Calculated properties

Compound  Space group  System  Theory  Average surface stress (fxx + fyy)/2 (positive in tension) [N/m]
Hf2ZrC3 (hafnium zirconium carbide)  P-3m1  (10-12)-oriented surface, Hf2ZrC3 termination above Hf2ZrC3  r²SCAN  3.1
AlTi4N3  P63/mmc  (10-10) surface, ending in AlTi2N2 over Ti4N2  r²SCAN  0.4
CuInSe2 (copper indium selenide)  P-4m2  (100)-oriented surface, a half-occupied layer of InSe termination above CuSe  r²SCAN+rVV10  0.7
PdSi2 (palladium silicide)  Cmce  (100)-oriented surface, a half-occupied layer of Si termination above Pd  r²SCAN  1.5
ScPtGa  Pnma  (100) surface, ending in Sc over Ga  r²SCAN  0.7
Ca2Pd2Si (calcium palladium silicide)  Fdd2  (010)-oriented surface, a half-occupied layer of Si termination above Ca  r²SCAN  1.1
Sr2SnGe (strontium tin germanide)  P21/m  (001)-oriented surface, Sr termination above Ge  r²SCAN  0.6
LaZn2AlGe (lanthanum zinc aluminum germanide)  P4/nmm  (100)-oriented surface, LaZn2AlGe termination above LaZn2AlGe  r²SCAN  1.5